bare W(110) versus amorphous Si3N4 with 4.3 NH2 and 4.3 NH per nm², initial uptake of tetrakis(dimethylamido)hafnium after the inhibitor acetylacetone (enol) (100 Pa; a full layer wherever it stays), precursor at 10 Pa / transition-state theory on optB88-vdW//r2SCAN+rVV10 (no better than guessing on published processes) (remark: r2SCAN+rVV10 missed its lab check on sticking probabilities; first steps on ideal surfaces, not a film's selectivity; one patch of a glass that a learned potential made; the limits are for a further step that takes 1 s or no time; the slab has a lower form; this approach missed its lab check on selectivity; uptake on W(110) may be too high) / lower bound on log10 of the ratio of uptake rates, W(110) to Si3N4, at 150 °C: 42.6 / lower bound on log10 of the ratio of uptake rates, W(110) to Si3N4, at 250 °C: 34.4 / lower bound on log10 of the ratio of uptake rates, W(110) to Si3N4, at 350 °C: 28.9 / upper limit of log10 of the uptake rate on W(110) over that on Si3N4 at 150 °C: 47.3 / upper limit of log10 of the uptake rate on W(110) over that on Si3N4 at 250 °C: 38.3 / upper limit of log10 of the uptake rate on W(110) over that on Si3N4 at 350 °C: 32.1